Simulation summary

| Formula | Symmetry | System | Method | Result |
|---|---|---|---|---|
| orthorhombic Nb₂CN(110) | Cmc2₁ | film 12.4 angstroms in thickness | HSE12s | work function 2.83 eV |
| hexagonal Mg₃La₃Au₂In | P6̄2m | - | MACE-MPA-0 (machine-learned potential) | shear modulus (Hill average) 21.69 GPa; Young's modulus (Hill average) 57.51 GPa; elastic constant C11 75.21 GPa; elastic constant C12 33.47 GPa; elastic constant C13 51.66 GPa; elastic constant C33 80.59 GPa |
| hexagonal Zr₃Co₂Cu₃(101̄0) | P6̄2m | film 11.3 angstroms in thickness | PBEsol | density of states within about 0.2 eV of the Fermi level 0.810 states/eV per atom |
| monoclinic Fe₃PtNi₈ | P2/m | Pt_Ni× (site 5 of 5), simulation box of 24 atoms | HSE06 | density of states within about 0.4 eV of the Fermi level 0.284 states/eV per atom; spin polarisation near the Fermi level -33.42 %; net spin moment of the cell 35.12 μB; largest spin moment on one atom 3.570 μB |